First-principles data

r2SCAN gives NaBiTe₂ [I4₁/amd, tetragonal] a density of 6.23 g/cm³ and a cohesive energy of 2.57 eV/atom.
r2SCAN gives LiCuIn₂Se₄ [I4̄, tetragonal] a net magnetic moment of 0.00 μB/atom.
r2SCAN gives In2GeSe [I-42d] (temperature: 300, doping: 20) a ratio of the best axis's peak power factor with electrons at 300 K to the worst axis's at that doping of 1.0, a complexity factor with 10²⁰ holes per cm³ at 300 K of 3.8 and a ratio of the best axis's peak power factor with holes at 300 K to the worst axis's at that doping of 1.1.
r2SCAN gives Fe2C [Pnnm] (remark: the magnetic order is undecided) a largest atomic moment of 1.94 μB, a magnetisation of 1.58 T, a size of the spin polarisation at Fermi level of 68 % and a lead of parallel spins over the best other order of 3 meV per magnetic atom. Experiment gives Fe2C (χ, C2/c) a saturation moment per atom of 1.17 μB.
G₀W₀@r2SCAN (with r2SCAN's spin-orbit coupling added) predicts that Bi₂SnSe₄ [R3̄m, rhombohedral] has a calculated least direct gap by G0W0 with spin-orbit coupling of 0.29 eV and a calculated excess of the least direct gap over the band gap by G0W0 with spin-orbit coupling of 0.00 eV.
HSE06 gives Ca3In2O6 [Pmc21] a calculated least direct gap of 3.89 eV.
r2SCANh predicts that Ag₁₆Ga₇Al₈SbS₃₂ [P1, triclinic] (spin-paired calculation) has a formation energy of -0.77 eV/atom.
r2SCAN+rVV10 predicts that Ca₂HgSe₃ [C2/c, monoclinic] has a formation energy of -1.55 eV/atom.
r2SCAN gives InSnBr₃ [R3c, rhombohedral] a net magnetic moment of 0.00 μB/atom.
r2SCAN+rVV10 predicts that ZrSn(BO₃)₂ [R3̄, rhombohedral] has a formation energy of -2.66 eV/atom.
HSE06 gives Ag₂HfTeO₆ [R3, rhombohedral] a calculated band gap of 2.35 eV.
r2SCAN gives the (100) surface of Tc₅Si₃ [I4/mcm, tetragonal] a work function of 4.50 eV.
r2SCAN predicts that the (100) surface of SrAg₈In₄ [I4/mmm, tetragonal] (remark: on the SrAg4 side of (100), next to Ag and Sr) has a barrier to splitting gaseous H2 in r2SCAN of 0.213 eV, a barrier to splitting adsorbed H2 in r2SCAN of 0.30 eV, a transition-state energy for splitting H2 in r2SCAN of 0.21 eV and an energy of H2's fragments side by side in r2SCAN of -0.60 eV.
r2SCAN predicts that the (201̄) surface of Cu₂Al₂TeSe₃ [C2, monoclinic] has a surface energy of 0.43 J/m2.
r2SCAN predicts that Th₂HgC [R3m, rhombohedral] has a bulk modulus of 83 GPa.
r2SCAN+rVV10 predicts that HfGe₂O₆ [P4₂/mnm, tetragonal] has a mean surface energy of the equilibrium shape of 0.98 J/m², a share of the equilibrium shape on its main form of face of 89 %, a flatness of the equilibrium shape of 1, an elongation of the equilibrium shape of 1.2, a sphericity of the equilibrium shape of 0.878 and a formation energy of a 5 nm particle of -2.374 eV per atom.
r2SCAN gives post-perovskite CaRhO₃ an elongation of the equilibrium shape of 1.12, a flatness of the equilibrium shape of 1.12, a share of the equilibrium shape on its main form of face of 44 %, a mean surface energy of the equilibrium shape of 1.30 J/m², a formation energy of a 5 nm particle of -1.796 eV per atom and a sphericity of the equilibrium shape of 0.88.
r2SCAN+rVV10 predicts that Bi₃SbS₆ [Pmc2₁, orthorhombic] has a net magnetic moment of 0.00 μB/atom.
r2SCAN gives ScTiN₂ [P4/mmm, tetragonal] a formation energy of -2.03 eV/atom.
r2SCAN gives the (211) surface of L12 Pt3In [Pm-3m] a surface energy of 1.64 J/m2.
HSE06 gives alpha-lead(IV) oxide [Pbcn, orthorhombic] a calculated band gap of 0.20 eV. As measured, PbO2 (β, P42/mnm) has an optical gap of 1.7 eV.
r2SCAN gives LiMg4Sc(PO4)4 [P-1] a shear modulus of 35 GPa and a Young's modulus of 89 GPa.
r2SCAN+rVV10 predicts that BaY₂O₄ (barium yttrium oxide) [Pnma, orthorhombic] has a volume of 15.4 Å³/atom.
r2SCAN gives the (110) surface of ZrTaRu₂ [P4/mmm, tetragonal] a surface energy of 2.06 J/m2.
r2SCAN+rVV10 predicts that the (110) surface of defect chalcopyrite HgGa2Te4 [I-4] (remark: may be polar) has a surface energy of 0.50 J/m2.
r2SCAN+rVV10 gives HgZn4S5 [I-4] a density of 5.06 g/cm³, an energy above competing phases of 13 meV/atom and a cohesive energy of 3.10 eV/atom.
r2SCAN gives the (331) surface of Na₃Pd₂₀P₆ [Fm3̄m, cubic] a work function of 4.33 eV.
r2SCAN gives the (010) surface of La₂Ir₂In [C2/c, monoclinic] a work function of 3.21 eV.
r2SCANh predicts that Ca₃GeN₃ [R3̄, rhombohedral] has a calculated least direct gap of 1.65 eV, a calculated band gap with spin-orbit coupling of 1.26 eV, a density of 3.47 g/cm³ and an energy above competing phases of -5 meV/atom.
r2SCAN predicts that Ti₇Ta₈VC₁₆ [P1̄, triclinic] has a formation energy of -0.85 eV/atom.
HSE06 predicts that Mg₇NiTa₁₆O₄₈ [Fmmm, orthorhombic] has a density of 7.89 g/cm³ and an energy above competing phases of 2 meV/atom.
r2SCAN predicts that the (100) surface of CuPdTe₄ [P2/m, monoclinic] has a work function of 5.02 eV.